First-principles data

HfVCN [R3m]; PET-OMat-S (machine-learned potential) (remark: without LO-TO splitting); top zone-centre optical mode 659 1/cm
Li2TaNbO6 [Pmm2]; DFT-PBEsol; total (electronic + ionic) dielectric constant 36